Computed values

| compound | system | method | remark | absolute IR intensity A per cell (E-field perpendicular to the surface) [km/mol] |
|---|---|---|---|---|
| (2×1) Si(001) with H termination everywhere else | band of the scissor of SiH2 bonded to Cl and Ge (one mode per cell) at the reacting site after the step SiH2Cl2(g) → SiH2Cl* + Cl* (at neighbouring atoms of two dimers in one row (bare Ge and bare Ge)), 2.4 nm² cell | DFT-PBEsol | not checked against measurements; the product may have lower forms | 6.7 |
| hydroxylated α-cristobalite SiO<sub>2</sub>(101) (single silanols, 4.9 OH/nm²) | band of the torsion of OH bonded to Hf (one mode per cell) at the reacting site before the step Hf-O-H* + ZrCl4 → Hf-O-ZrCl3* + HCl (earlier: HfCl4 binds at O-H and loses Cl as HCl, then H2O replaces the grafted group's Cl with OH, releasing HCl (three times)), 1.6 nm² cell | r²SCAN+rVV10 | not checked against measurements; less sure, as it couples to atoms that were held | 23 |